| Crystal | Method | Remark | Result |
|---|---|---|---|
| isolated W adatom on one Re layer pseudomorphic with Ru(0001) | r2SCAN+rVV10 | not checked against measurements; the added element's arrangement is assumed | hopping diffusion barrier E_hop along the lowest-barrier direction 0.513 eV |
| single Mo adatom on Cu(100) with 0.25 ML Al substituted into the top layer | r2SCAN+rVV10 | not checked against measurements; the added element's arrangement is assumed | hopping diffusion barrier E_hop along the lowest-barrier direction 0.496 eV; barrier for replacement of a surface-layer atom by the adatom (exchange process) 0.486 eV |